interstitial H near the interface of SiO2 on Si(110), 0.1 Å into the Si from interface 2, bonded to 2 Si at charge +1, bonded to 1 Si at charge -1 by DFT-HSE06 (remark: one site in one model; a metastable level; this method missed its lab check; includes rebonding) → vertical (Franck–Condon) transition level from charge state -1 to 0, above E_V of Si 0.20 eV, energy gained by relaxing the defect in charge state 0 from the geometry of charge state -1 0.36 eV, offset ΔQ of the potential energy minima in the configuration coordinate diagram, 0/-1 3.5 amu^½ Å
O vacancy near an interface of the HfO2/SiO2/Si(110) stack, 2.2 Å into the amorphous SiO2 from interface 2, the first interface of SiO2 with HfO2, at a site bonded to 1 Hf + 1 Si by DFT-HSE06 (remark: one site in one model; one charge is only metastable; this method missed its lab check; includes rebonding) → vertical (Franck–Condon) transition level from charge state +1 to 0, above E_V of Si 0.63 eV, energy gained by relaxing the defect in charge state 0 from the geometry of charge state +1 1.25 eV, offset ΔQ of the potential energy minima in the configuration coordinate diagram, +1/0 6.0 amu^½ Å
N-vacancy defect near the interface between Si3N4 and Si(111), 3.6 Å into the amorphous Si3N4 from interface 2, at a site bonded to 3 Si by DFT-HSE06 (remark: one site in one model; one charge is only metastable; the glass itself may hold the carrier; includes a wider rearrangement of the stack; the carrier is trapped on other atoms nearby; its rebonding leaves an atom further out short of a bond; not converged with the cell's size; this method missed its lab check; includes rebonding) → vertical (Franck–Condon) transition level from charge state 0 to +1, above E_V of Si 0.06 eV, energy gained by relaxing the defect in charge state +1 from the geometry of charge state 0 1.37 eV, offset ΔQ of the potential energy minima in the configuration coordinate diagram, +1/0 10.6 amu^½ Å
N-vacancy defect near the interface between Si2N2O and Si(001), 3.2 Å into the amorphous Si2N2O from interface 2, at a site bonded to 3 Si by DFT-HSE06 (remark: one site in one model; one charge is only metastable; this method missed its lab check; includes rebonding) → vertical (Franck–Condon) transition level from charge state 0 to +1, above E_V of Si -0.18 eV, energy gained by relaxing the defect in charge state +1 from the geometry of charge state 0 1.47 eV, offset ΔQ of the potential energy minima in the configuration coordinate diagram, +1/0 10.3 amu^½ Å